crystal, system, theory, remark, "EB vs. free NH radical, positive if bound, constant charge +1 [eV]"
O vacancy–NH complex near the amorphous SiO2/amorphous InGaZnO4 interface (model 2), at a depth of 6.6 Å in amorphous InGaZnO4 from interface 1, HISS, one site in one model; the passivant doesn't stay bonded at the defect; its depth differs with its charge; not checked against measurements, 4.77